compound; symmetry; case; theory; remark; result
Ti3Al; I4/mmm; (100) surface, 7.9 Å film; HSE12s; doubtful: it includes the strain energy of another functional's geometry; surface formation energy 2.03 J m-2
LaZrCu; Cmcm, no. 63; -; r2SCAN+SOC; doubtful: it includes the strain energy of another functional's geometry; ΔHf -0.04 eV per atom
Zn3Al; P4/mmm, no. 123; -; DFT-PBEsol; without LO-TO splitting; top zone-centre optical mode 234 cm-1
InNH5OF4; P-1; neutral F vacancy (site 3 of 4), 24-atom cell, from the pure elements; DFT-PBEsol; -; formation enthalpy 4.87 eV
ordered PbSe0.5Te0.5; Imma, no. 74; Sb_Te (site 2 of 2), 12.5% Sb; SCAN0; doubtful; "total spin moment per cell 0.000 Bohr magnetons; highest spin moment of any atom 0.002 Bohr magnetons"
InGa5P4As2; Cm, no. 8; neutral V_Ga (site 3 of 5), 36-atom cell, from the pure elements; MACE-MPA-0 (machine-learned potential); -; formation enthalpy 2.55 eV
Ca2Mg3Ag; P63/mmc, no. 194; Pb_Ag, 1 in 6; r2SCAN+SOC; -; N(E) within ~0.4 eV of EF 0.556 states/eV per atom
Sn2Si5C6Ge; R3m, no. 160; N_C (site 4 of 6), 1 in 18; DFT-PBEsol; doubtful: it relaxed to a cell whose proportions differ from the given one's by over 8%; N(E) within ~0.4 eV of EF 0.133 states/eV per atom
Al6Te7Se; Pm; -; r2SCAN+D3(BJ); doubtful: it includes the strain energy of another functional's geometry; ΔH_mix relative to Al3Se4 (R-3m) and Al3Te4 (R-3m) 16.34 meV per atom
RuPtAl2; P4/mmm, no. 123; Ni_Pt, 1 in 8; DFT-PBEsol; -; substitutional energy 0.81 eV
YTl2InBr6; R3, no. 146; Pb_Tl (site 2 of 2), 1 in 6; DFT-r2SCAN; -; substitutional energy 1.63 eV
Ti4In; Immm; (010) surface, 3.9 Å film; DFT-PBEsol; -; work function Φ 3.76 eV
ruthenium dioxide; Pa-3, no. 205; Se_O, 1 in 32; DFT-HSE06; -; N(E) within ~0.4 eV of EF 0.280 states/eV per atom
CdPtRh2O6; Cmmm; neutral Rh vacancy, 30-atom cell; r2SCAN+D3(BJ)-ATM; -; N(E) within ~0.4 eV of EF 0.676 states/eV per atom
NbCo; Pnma, no. 62; (010) face, 7.9 Å film; DFT-r2SCAN; -; work function Φ 4.53 eV
PdNiIn3; P-3m1, no. 164; (10-10) face, 11.5 Å film; HSEsol; doubtful: it includes the strain energy of another functional's geometry; surface formation energy 1.43 J m-2